With r²SCAN, we obtain for Ag5Zn2Sn (space group I4/mmm) a tin 5p occupation number per atom of 3.4 and a centroid of the occupied Sn 5p PDOS (EF = 0) of -3.81 eV.